Simulation summary

formula, system, theory, CQ(⁶⁷Zn) [MHz], ∫(ρ↑ − ρ↓) dV over the atom's Voronoi cell [electrons]
wurtzite zinc oxide, "Sn-vacancy pair (SnZn–VZn), charge +2, spin 1, about Cs symmetry, nucleus: Zn with 4 O at 1.94 to 2.02 Å, 2.02 Å from the atom with the most spin, mean of 2 alike", r2SCAN on HSE06 geometries, 12.5, 0.015